First-principles data

PBE run on tetragonal CrN (chromium nitride) (I4/mmm), (001) in-plane biaxial strain of -1.2% finished: net moment = 0.00 μB/atom
PBEsol run on Ba2EuSi6 (P-3m1) finished: net moment = 0.77 μB/atom
vdW-DF2 run on CoNi2Cl6 (cobalt nickel chloride), sheet finished: net moment = 0.78 μB/atom
PBE+U run on tetragonal ordered Rb0.5K1.5CrF6 (P-4m2) finished: net moment = 0.22 μB/atom
PBEsol run on rhombohedral NaFeO2 (sodium iron oxide) (R-3m), [0001] axis strained by +1.6%, remaining dimensions unchanged finished: net moment = 0.25 μB/atom
r2SCAN run on tetragonal Fe-Co-Pd compound Fe2CoPd (P4/mmm) finished: net moment = 2.07 μB/atom
PBE run on rhombohedral MnSe (manganese selenide) (R-3m), (0001) plane strained biaxially by +2%, remaining dimensions unchanged finished: net moment = 0.00 μB/atom
r2SCAN run on FeCoSb2O8 (Imm2) finished: net moment = 0.08 μB/atom
PBEsol run on Fe6PdNi (P4/mmm), -4.5% biaxial strain in the (001) plane finished: net moment = 2.07 μB/atom
LDA run on tetragonal ordered Sr0.5Ca0.5RuO3 (I-42m), under 4 GPa pressure finished: net moment = 0.19 μB/atom
PBE+U run on orthorhombic SrPbV2O6 (strontium lead vanadium oxide) (Amm2) finished: net moment = 0.00 μB/atom
PBEsol run on rhombohedral Pt-Rh-Co compound PtRhCo2 (R-3m) finished: net moment = 1.16 μB/atom